Computed values

compound  system  theory  remark  energy change on desorption of the etch product [eV]
α-AlF3 (11-20) surface  reaction AlCl3* → Al vacancy + AlCl3(g) at a top Al atom (originally bonded to 5 F), 1.39 nm² supercell  rev-vdW-DF2//r2SCAN+rVV10  not checked against measurements; a state may be metastable  2.23
LaF3 (0001) surface  reaction LaI3* → La vacancy + LaI3(g) at a top La atom (originally bonded to 9 F), 1.33 nm² supercell  ωB97M-V//r2SCAN+rVV10  not checked against measurements  7.36
clean wurtzite ZnO(10-10) surface  reaction ZnCl2(THF)2* + 2 H* (on O) → Zn vacancy holding 2 H + ZnCl2(THF)2(g) at a top Zn atom (originally bonded to 3 O), 1.34 nm² supercell  r2SCAN+rVV10  not checked against measurements; a state may be metastable  3.16
fluorinated monoclinic ZrO2(-111), with 18.0 F per nm²  reaction Zr(OCH3)* + 3 F* → Zr vacancy + ZrF3(OCH3)(g) at a top Zr atom (originally bonded to already come out onto the surface, 6.4 Å from its site, and has 6 F), in a rebuilt form of the surface, 1.33 nm² cell  r2SCAN+rVV10  not checked against measurements; includes a rearrangement of the surface; the surface has many rebuilt forms, and lower ones may exist; the surface is metastable, as it has a lower form  2.90